Compound	Symmetry	Theory	Mean electronic relative permittivity	Long-wavelength refractive index (mean over directions)
KNa3H2O2Cl2	Pm, No. 6	DFT (r2SCAN)	2.351	1.533